According to r²SCAN, Sc2Au2B3 in P-3m1 (no spin) has an E_f of -0.7 eV atom⁻¹.

At the r2SCAN+rVV10 level, PbScInTeSe6 in C2 shows an E_f of -0.8 eV atom⁻¹.

According to r²SCAN, Sc2B3C in P6/mmm, no. 191 has an E_f of -0.8 eV atom⁻¹.

According to r²SCAN, Tl2Mg4Cd2Te7 in I-4m2, no. 119 has an E_f of -0.8 eV atom⁻¹.

According to HSE06+D3, RbNaLiCuTe2 in P4mm has an E_f of -0.9 eV atom⁻¹.

At the r2SCAN+rVV10 level, Mg2CdZn2Se5 in Imm2, no. 44 shows an E_f of -1.0 eV atom⁻¹.

According to r2SCAN+rVV10, La3MgN in Pm-3m has an E_f of -0.7 eV atom⁻¹.

According to PBE0, Cs2NaYH6 in Fm-3m, no. 225 has an E_f of -0.3 eV atom⁻¹.

At the HSE06 level, Al2Te3 in Cmc21 shows an E_f of -0.6 eV atom⁻¹. In the lab, Al2Te3 (phase not stated) shows a formation enthalpy of -78 kcal/mol (298 K, combustion microbomb calorimetry).

According to r2SCAN+rVV10, GdNb2O6 in P-1, no. 2 has an E_f of -3.2 eV atom⁻¹.

According to HSE06+D3, CaSnS2 in P21/m, no. 11 has an E_f of -1.4 eV atom⁻¹.

According to r2SCAN+rVV10, (CH4)8(CS2) in C2, no. 5 has an E_f of -0.2 eV atom⁻¹.

According to r²SCAN, Li2SrO2 in P-3m1, no. 164 has an E_f of -2.3 eV atom⁻¹.

At the PBEsol level, La2YThN4 in R-3m shows an E_f of -1.6 eV atom⁻¹.

At the r²SCAN level, Ni3Sn-type UPt3 shows an E_f of -0.9 eV atom⁻¹.

At the r²SCAN level, ScNi2P2 in I4/mmm, no. 139 shows an E_f of -1.0 eV atom⁻¹.

At the r²SCAN level, YSi4 in P-3m1, no. 164 shows an E_f of -0.3 eV atom⁻¹.

According to r2SCAN+rVV10, Tl3TaTe4 in Pnma has an E_f of -0.3 eV atom⁻¹.

According to r2SCAN+rVV10, CsTa8Te12 in P-1 has an E_f of -0.5 eV atom⁻¹.

According to r²SCAN, Cu9Al in Pmmn, no. 59 has an E_f of 0.0 eV atom⁻¹.

According to r2SCAN+rVV10, BaSnSb2 in I4/mcm, no. 140 has an E_f of -0.7 eV atom⁻¹.

According to r²SCAN, PdGaSn in F-43m, no. 216 has an E_f of -0.4 eV atom⁻¹.

According to HSEsol, stannite Cu2ZnSiTe4 in I-42m has an E_f of -0.3 eV atom⁻¹.

According to r²SCAN, CaScHf3N5 in P63mc, no. 186 has an E_f of -1.9 eV atom⁻¹.

At the r²SCAN level, L12 MnPt3 in Pm-3m, no. 221 shows an E_f of -0.5 eV atom⁻¹.

According to r²SCAN, BaNd2Ir2H12Te in C2/m, no. 12 has an E_f of -0.7 eV atom⁻¹.

According to r2SCAN+rVV10, CsAt in Pm-3m has an E_f of -1.6 eV atom⁻¹.

At the r²SCAN level, LaIr2Si in I41/amd shows an E_f of -1.1 eV atom⁻¹.

According to r²SCAN, anti-NiAs-type NbN (NM calculation) has an E_f of -1.3 eV atom⁻¹. As measured, NbN (phase not stated) has a formation enthalpy of -56.2 kcal/mol (298 K).

At the r2SCAN+U level, Li3FeAl2O6 in I-42d, no. 122 shows an E_f of -2.6 eV atom⁻¹.

At the r2SCAN+rVV10 level, Nb3V5O20 in P4, no. 75 shows an E_f of -2.7 eV atom⁻¹.

At the r2SCAN+rVV10 level, V2Mo2O11 in P-1, no. 2 shows an E_f of -2.3 eV atom⁻¹.